* FeMoO₅P in Imma: r2SCAN+U spin polarisation of the current along its most favourable direction 0.0 %, largest altermagnetic splitting between spin-up and spin-down bands 0.00 eV, mean altermagnetic band splitting 0.000 eV, stabilization energy of the best altermagnetic state over the best non-altermagnetic state -1.2 meV per magnetic atom
* ILiMnO₆ in P312: r2SCAN spin polarisation of the current along its most favourable direction 0.0 %, largest altermagnetic splitting between spin-up and spin-down bands 0.00 eV, mean altermagnetic band splitting 0.000 eV
* vanadium(II) bromide in Fd3̄m: r2SCAN+U+rVV10 spin polarisation of the current along its most favourable direction 0.0 %, largest altermagnetic splitting between spin-up and spin-down bands 0.00 eV, mean altermagnetic band splitting 0.000 eV, stabilization energy of the best altermagnetic state over the best non-altermagnetic state -0.9 meV per magnetic atom
* AgBi₄Mn₄Na₃ in I4mm: r2SCAN+rVV10 spin polarisation of the current along its most favourable direction 15 %, largest altermagnetic splitting between spin-up and spin-down bands 0.26 eV, mean altermagnetic band splitting 0.052 eV, stabilization energy of the best altermagnetic state over the best non-altermagnetic state 0.0 meV per magnetic atom
* Mn2F5 in P-1: r2SCAN+U spin polarisation of the current along its most favourable direction 0.0 %, largest altermagnetic splitting between spin-up and spin-down bands 0.00 eV, mean altermagnetic band splitting 0.000 eV, stabilization energy of the best altermagnetic state over the best non-altermagnetic state -25.2 meV per magnetic atom
* Br₆K₂Ta in P2₁/c: r2SCAN+rVV10 spin polarisation of the current along its most favourable direction 0.0 %, largest altermagnetic splitting between spin-up and spin-down bands 0.00 eV, mean altermagnetic band splitting 0.000 eV, stabilization energy of the best altermagnetic state over the best non-altermagnetic state -5.5 meV per magnetic atom
* serrabrancaite (MnPO₄·H₂O): r2SCAN+U+rVV10 spin polarisation of the current along its most favourable direction 0.0 %, largest altermagnetic splitting between spin-up and spin-down bands 0.00 eV, mean altermagnetic band splitting 0.000 eV, stabilization energy of the best altermagnetic state over the best non-altermagnetic state -3.6 meV per magnetic atom
* NiSe in Pca21: r2SCAN spin polarisation of the current along its most favourable direction 0.0 %, largest altermagnetic splitting between spin-up and spin-down bands 0.00 eV, mean altermagnetic band splitting 0.000 eV, stabilization energy of the best altermagnetic state over the best non-altermagnetic state -35.1 meV per magnetic atom
* CsO₂V in I4̄2d: r2SCAN+rVV10 spin polarisation of the current along its most favourable direction 0.0 %, largest altermagnetic splitting between spin-up and spin-down bands 0.00 eV, mean altermagnetic band splitting 0.000 eV, stabilization energy of the best altermagnetic state over the best non-altermagnetic state -27.4 meV per magnetic atom
* K2CoCl2F4 in C2/m: r2SCAN+U spin polarisation of the current along its most favourable direction 0.0 %, largest altermagnetic splitting between spin-up and spin-down bands 0.00 eV, mean altermagnetic band splitting 0.000 eV
* rubidium tetrafluoroferrate(III) in P4/mmm: r2SCAN+U spin polarisation of the current along its most favourable direction 0.0 %, largest altermagnetic splitting between spin-up and spin-down bands 0.00 eV, mean altermagnetic band splitting 0.000 eV
* double perovskite strontium copper tungstate: r2SCAN spin polarisation of the current along its most favourable direction 0.0 %, largest altermagnetic splitting between spin-up and spin-down bands 0.00 eV, mean altermagnetic band splitting 0.000 eV
* BeF₅Fe in C2/c: r2SCAN+U spin polarisation of the current along its most favourable direction 0.0 %, largest altermagnetic splitting between spin-up and spin-down bands 0.00 eV, mean altermagnetic band splitting 0.000 eV, stabilization energy of the best altermagnetic state over the best non-altermagnetic state -0.5 meV per magnetic atom
* F₅Fe₂LiO in I4₁md: r2SCAN+U spin polarisation of the current along its most favourable direction 0.0 %, largest altermagnetic splitting between spin-up and spin-down bands 0.00 eV, mean altermagnetic band splitting 0.000 eV, stabilization energy of the best altermagnetic state over the best non-altermagnetic state -34.8 meV per magnetic atom
* MnMoN in I4₁md: r2SCAN spin polarisation of the current along its most favourable direction 9 %, largest altermagnetic splitting between spin-up and spin-down bands 1.51 eV, mean altermagnetic band splitting 0.183 eV, stabilization energy of the best altermagnetic state over the best non-altermagnetic state 85.0 meV per magnetic atom
* Na5NiO2S in P4/mmm: r2SCAN spin polarisation of the current along its most favourable direction 0.0 %, largest altermagnetic splitting between spin-up and spin-down bands 0.00 eV, mean altermagnetic band splitting 0.000 eV
* CsF₆Mn₂ in P4₁2₁2: r2SCAN+rVV10 spin polarisation of the current along its most favourable direction 0.0 %, largest altermagnetic splitting between spin-up and spin-down bands 0.00 eV, mean altermagnetic band splitting 0.000 eV, stabilization energy of the best altermagnetic state over the best non-altermagnetic state -28.1 meV per magnetic atom
* CsCuF₆Ni in Imma: r2SCAN+U spin polarisation of the current along its most favourable direction 0.0 %, largest altermagnetic splitting between spin-up and spin-down bands 0.00 eV, mean altermagnetic band splitting 0.000 eV, stabilization energy of the best altermagnetic state over the best non-altermagnetic state -13.6 meV per magnetic atom
* NaMnFeF7 in Imma: r2SCAN+U spin polarisation of the current along its most favourable direction 0.0 %, largest altermagnetic splitting between spin-up and spin-down bands 0.00 eV, mean altermagnetic band splitting 0.000 eV, stabilization energy of the best altermagnetic state over the best non-altermagnetic state -3.3 meV per magnetic atom
* AsCoMnO₅ in C2/c: r2SCAN+U spin polarisation of the current along its most favourable direction 0.0 %, largest altermagnetic splitting between spin-up and spin-down bands 0.00 eV, mean altermagnetic band splitting 0.000 eV, stabilization energy of the best altermagnetic state over the best non-altermagnetic state -11.6 meV per magnetic atom
* Li₂MnOS in I2₁2₁2₁: r2SCAN spin polarisation of the current along its most favourable direction 0.0 %, largest altermagnetic splitting between spin-up and spin-down bands 0.00 eV, mean altermagnetic band splitting 0.000 eV, stabilization energy of the best altermagnetic state over the best non-altermagnetic state -23.0 meV per magnetic atom
* CrLaS₃ in Pnma: r2SCAN spin polarisation of the current along its most favourable direction 0.0 %, largest altermagnetic splitting between spin-up and spin-down bands 0.00 eV, mean altermagnetic band splitting 0.000 eV, stabilization energy of the best altermagnetic state over the best non-altermagnetic state 0.0 meV per magnetic atom
* ZnMnF4 in P2/c: r2SCAN+U spin polarisation of the current along its most favourable direction 0.0 %, largest altermagnetic splitting between spin-up and spin-down bands 0.00 eV, mean altermagnetic band splitting 0.000 eV
* CuMnF4 in Cc: r2SCAN spin polarisation of the current along its most favourable direction 0.0 %, largest altermagnetic splitting between spin-up and spin-down bands 0.00 eV, mean altermagnetic band splitting 0.000 eV, stabilization energy of the best altermagnetic state over the best non-altermagnetic state -6.1 meV per magnetic atom
* LiMnF4 in P21/c: r2SCAN+U spin polarisation of the current along its most favourable direction 0.0 %, largest altermagnetic splitting between spin-up and spin-down bands 0.00 eV, mean altermagnetic band splitting 0.000 eV, stabilization energy of the best altermagnetic state over the best non-altermagnetic state -2.1 meV per magnetic atom
* Li2FeCl5 in C2/c: r2SCAN+U spin polarisation of the current along its most favourable direction 0.0 %, largest altermagnetic splitting between spin-up and spin-down bands 0.00 eV, mean altermagnetic band splitting 0.000 eV, stabilization energy of the best altermagnetic state over the best non-altermagnetic state -0.5 meV per magnetic atom
* Cl₂FTi in P4₂/mmc: r2SCAN+U+rVV10 spin polarisation of the current along its most favourable direction 0.0 %, largest altermagnetic splitting between spin-up and spin-down bands 0.00 eV, mean altermagnetic band splitting 0.000 eV, stabilization energy of the best altermagnetic state over the best non-altermagnetic state 0.0 meV per magnetic atom
* LiMn2Ge in F-43m: r2SCAN spin polarisation of the current along its most favourable direction 0.0 %, largest altermagnetic splitting between spin-up and spin-down bands 0.00 eV, mean altermagnetic band splitting 0.000 eV
* AsKMn in P4/nmm: r2SCAN+rVV10 spin polarisation of the current along its most favourable direction 0.0 %, largest altermagnetic splitting between spin-up and spin-down bands 0.00 eV, mean altermagnetic band splitting 0.000 eV
* CuKMnS₂ in I4̄m2: r2SCAN spin polarisation of the current along its most favourable direction 0.0 %, largest altermagnetic splitting between spin-up and spin-down bands 0.00 eV, mean altermagnetic band splitting 0.000 eV
* FeCrO4 in I41md: r2SCAN+U spin polarisation of the current along its most favourable direction 0.0 %, largest altermagnetic splitting between spin-up and spin-down bands 0.00 eV, mean altermagnetic band splitting 0.000 eV, stabilization energy of the best altermagnetic state over the best non-altermagnetic state -2.1 meV per magnetic atom
* VMoBr6 in P42/m: r2SCAN+U+rVV10 spin polarisation of the current along its most favourable direction 0.0 %, largest altermagnetic splitting between spin-up and spin-down bands 0.00 eV, mean altermagnetic band splitting 0.000 eV, stabilization energy of the best altermagnetic state over the best non-altermagnetic state -1.8 meV per magnetic atom